First-principles data

| compound | space group | case | functional | perpendicular strain ε⊥ along the (0001) normal [%] |
|---|---|---|---|---|
| Zr3SSe3Te2 | P3m1 | +1.2% biaxial strain in the (0001) plane | r²SCAN+D3(BJ) | -0.654 |
| ilmenite-type MnGeO3 | R-3 | -1.5% biaxial strain in the (0001) plane | DFT (r2SCAN) | 1.267 |